First-principles data

## B6N5P (P-6m2, hexagonal)
GFN1-xTB (tight binding) results
lowest optical-branch frequency at the BZ center (negative for an imaginary mode): -876.6 cm⁻¹